Q: What does PET-OMAD-S (machine-learned potential) give for Al2TeO6 [P-31m, No. 162] (+3% (11-20) biaxial strain)?
A: The total energy per atom referenced to zero strain is 21.66 meV atom⁻¹ and the mean in-plane stress (negative in compression) is 11.45 GPa.